| Formula | Symmetry | Case | Method | Remark | Result |
|---|---|---|---|---|---|
| IrBO3 | P6322 | (0001) surface | r²SCAN | - | E_vac − E_F 6.04 eV |
| LiAlGe2Si7As2 | R3m | - | r²SCAN | - | D_calc 3.17 g/cm3; decomposition energy (negative if stable) 46 meV per atom; cohesive energy of the solid 4.10 eV atom⁻¹; density of states at the Fermi energy 0.05 per eV per atom |
| PdPb3Bi2 | I4/mcm | - | optB86b-vdW | - | ΔH_f -0.08 eV atom⁻¹ |
| terbium bismuth oxide (TbBiO3) | R-3 | - | HSE06 | with spin-orbit coupling | decomposition energy (negative if stable) 97 meV per atom |
| MoGeAs | Cm | temperature: 300 | Boltzmann equation in PET-MAD, on a structure that the potential relaxed and DFT didn't | - | wave-like tunneling fraction of κ_L at 300 K from the Boltzmann transport equation with a machine learning potential 0.68 %; relative contribution of four-phonon processes to the scattering of heat-carrying modes at 300 K, from the Boltzmann transport equation with a machine-learned potential 4.5 %; MFP below which phonons contribute 50% of κ_lat at 300 K (ML potential, BTE) 45.0 nm; lattice thermal conductivity κ_a at 300 K (Boltzmann transport, ML potential) 11.79 W/m-K; κ_L along b at 300 K (BTE, MLIP) 12.42 W/m-K; c-axis κ_lat at 300 K from Boltzmann transport with a machine-learned force field 12.54 W/m-K |
| WRuB4 | P-6m2 | - | r²SCAN | - | D_calc 9.89 g/cm3; decomposition energy (negative if stable) 44 meV per atom; cohesive energy of the solid 6.82 eV atom⁻¹; density of states at the Fermi energy 0.33 per eV per atom |
| LiAuGe2Cl6 | Pa-3 | window: 120 400 | r²SCAN | - | Raman scattering efficiency of the strongest peak in the 120–400 cm⁻¹ range 321.2 10⁻⁹ per cm and steradian; differential Raman cross-section per unit volume summed over all non-LO lines between 120 and 400 cm⁻¹ 1292.6 10⁻⁹ per cm and steradian; peak area of the strongest Raman mode in the 120–400 cm⁻¹ region normalized to the area of the entire spectrum 19 %; frequency of the highest optical mode at q = 0 neglecting LO–TO splitting 387 cm-1 |
| ordered Cd0.5Zn0.5O | P3m1 | - | r²SCAN | - | ΔH_f -1.34 eV atom⁻¹ |